First-principles data

| compound | space group | functional | result |
|---|---|---|---|
| Zn4S2SeTe | I-42m | Stillinger-Weber (force field) | c44 41.64 GPa; Poisson's ratio (Voigt–Reuss–Hill average) 0.313; speed of sound (longitudinal, polycrystalline) 5.140 km/s; polycrystalline shear wave velocity 2.681 km/s; θD^el 314.8 K |
| La3ZnCd | Cmcm | HISS | electronic density of states near the Fermi level (within about 0.4 eV) 0.871 states/eV per atom; largest normal-mode wavenumber at the simulation cell's Brillouin-zone center 138.5 cm^-1; mixing energy relative to La3Zn2 and La3Cd2 in the I4/mmm structure 14.15 meV per atom |
| La2AuAg3 | Pmm2 | r2SCAN+SOC | volume 24.5 Å³ per atom |
| ZrTi3Ta4Si4 | I4mm | DFT (r2SCAN) | enthalpy of formation -0.59 eV/atom |